Calculated properties

DFT-r2SCAN gives MgHgSe2 (space group R3m) (remark: doubtful: it includes the strain energy of another functional's geometry) an E_f of -0.9 eV atom⁻¹.
WC predicts that TaPtSi (space group F-43m) has an E_f of -0.3 eV atom⁻¹.
PBE+D3 predicts that Cu2AsBr (space group R3m) has an E_f of 0.0 eV atom⁻¹.
DFT-PBEsol gives WTaSi4 (space group Cmme) an E_f of -0.5 eV atom⁻¹.
WC predicts that InScO3 (space group R3m) (remark: doubtful: it includes the strain energy of another functional's geometry) has an E_f of -2.5 eV atom⁻¹.
PET-OMat-S (machine-learned potential) predicts that Zn2GeSiN4 (space group P21) has an E_f of -0.5 eV atom⁻¹.
DFT-PBEsol gives TaNbSb2 (space group C2) an E_f of 0.0 eV atom⁻¹.
AM05 predicts that Sr5Mo5Si6 (space group Cm) (remark: doubtful: it includes the strain energy of another functional's geometry) has an E_f of 0.1 eV atom⁻¹.
WC gives GeSi4C4Sn (space group P3m1) (remark: doubtful: it includes the strain energy of another functional's geometry) an E_f of 0.2 eV atom⁻¹.
DFT-PBEsol predicts that Cd3S2Se (space group R3) has an E_f of -0.6 eV atom⁻¹.
DFT-PBEsol gives LuPt2Si2 (space group I4/mmm) an E_f of -1.0 eV atom⁻¹.
DFT-PBE predicts that IrCuAl2 (space group P4/mmm) has an E_f of -0.6 eV atom⁻¹.
PET-MAD-S 1.6 (machine-learned potential) predicts that BaBPF10 (space group P-62m) has an E_f of -3.3 eV atom⁻¹.
revPBE gives rutile HfO2 (space group P42/mnm) (remark: doubtful: it includes the strain energy of another functional's geometry) an E_f of -3.3 eV atom⁻¹. When HfO2 (phase not stated) is measured, the formation enthalpy is -1113.7 kJ/mol, or -3.8476 eV/atom.
SevenNet-l3i5 (machine-learned potential) predicts that PtCoSi (space group F-43m) has an E_f of -0.6 eV atom⁻¹.
PET-OMat-S (machine-learned potential) predicts that Mn2STe (space group Pm) (remark: doubtful: it relaxed to a cell whose proportions differ from the given one's by over 8%) has an E_f of -0.3 eV atom⁻¹.
DFT-PBE predicts that MgZn4O5 (space group R3m) has an E_f of -1.7 eV atom⁻¹.
DFT-PBEsol predicts that CSi3O8 (space group P3m1) has an E_f of -2.3 eV atom⁻¹.
DFT-PBE gives Sn3ZnS2Se2 (space group I4/mmm) an E_f of -0.4 eV atom⁻¹.
DFT-PBE gives CaFeO2 (space group P4/mmm) an E_f of -2.0 eV atom⁻¹.
DFT-r2SCAN predicts that FeCoNi (space group I4mm) has an E_f of 0.0 eV atom⁻¹.
DFT-PBEsol gives CuInO2 (space group P4mm) an E_f of -0.7 eV atom⁻¹.
DFT-r2SCAN gives Mg2Mn3AlSe8 (space group R-3m) (remark: doubtful: it includes the strain energy of another functional's geometry) an E_f of -1.0 eV atom⁻¹.
DFT-PBEsol gives W2Ga2BC (space group Amm2) an E_f of 0.3 eV atom⁻¹.